Calculated properties

C2H14N6O6P2Zn [Fdd2] was studied in r2SCAN+rVV10, where its energy spacing of the two uppermost valence bands equals 0.04 eV. Within r2SCAN+rVV10, C13H15BrO3 [P21] is found to have an energy spacing of the two uppermost valence bands of 0.00 eV. ordered Cd0.25Zn0.75S [P-43m] was studied in DFT-r2SCAN, where its energy spacing of the two uppermost valence bands equals 0.00 eV. Within DFT-r2SCAN, Li2W2O7 (lithium ditungstate) [P-1] is found to have an energy spacing of the two uppermost valence bands of 0.01 eV. Al2O3 [R3m] was studied in DFT-r2SCAN, where its energy spacing of the two uppermost valence bands equals 0.91 eV. Within DFT-r2SCAN, Ag2Ti4O9 [C2/m] is found to have an energy spacing of the two uppermost valence bands of 0.01 eV. Within r2SCAN+rVV10, C10H20Cl2N4Pd [P21/c] is found to have an energy spacing of the two uppermost valence bands of 0.00 eV. Within r2SCAN+rVV10, PdSe2S4Cl2 [P-1] is found to have an energy spacing of the two uppermost valence bands of 0.24 eV. AlH2Cl3 [Cmcm] was studied in r2SCAN+rVV10, where its energy spacing of the two uppermost valence bands equals 0.07 eV. Within DFT-r2SCAN, Be2AgCsF6 [C2/c] is found to have an energy spacing of the two uppermost valence bands of 0.00 eV. Within DFT-r2SCAN, SnZnKRb [P21/m] is found to have an energy spacing of the two uppermost valence bands of 0.50 eV. Within r2SCAN+rVV10, ZrTlNaCl6 [P-31c] is found to have an energy spacing of the two uppermost valence bands of 0.43 eV. MgAgYF6 [P42nm] was studied in DFT-r2SCAN, where its energy spacing of the two uppermost valence bands equals 0.00 eV. Within DFT-r2SCAN, ZrTh3Sr4N8 [R-3m] is found to have an energy spacing of the two uppermost valence bands of 0.00 eV. C14H21BrO3 [P21] was studied in r2SCAN+rVV10, where its energy spacing of the two uppermost valence bands equals 0.01 eV. Within r2SCAN+rVV10, C19H11NO2RuS [P-1] is found to have an energy spacing of the two uppermost valence bands of 0.35 eV. VAgOF4 [P21/c] was studied in DFT-r2SCAN, where its energy spacing of the two uppermost valence bands equals 0.00 eV. ThInCsCl6 [P-31c] was studied in r2SCAN+rVV10, where its energy spacing of the two uppermost valence bands equals 0.00 eV. Within r2SCAN+rVV10, CuLi3I4 [I-42m] is found to have an energy spacing of the two uppermost valence bands of 0.00 eV. Within DFT-r2SCAN, CaTiF6 [R-3] is found to have an energy spacing of the two uppermost valence bands of 0.00 eV. Ca2AuBi [Fm-3m] was studied in r2SCAN+rVV10, where its energy spacing of the two uppermost valence bands equals 1.35 eV. Within DFT-r2SCAN, Pt2PdMgO6 [Cmmm] is found to have an energy spacing of the two uppermost valence bands of 0.88 eV. Y2SmPmN4 [P2/m] was studied in DFT-r2SCAN, where its energy spacing of the two uppermost valence bands equals 0.00 eV. Sr3ScB3O9 [R-3] was studied in DFT-r2SCAN, where its energy spacing of the two uppermost valence bands equals 0.00 eV.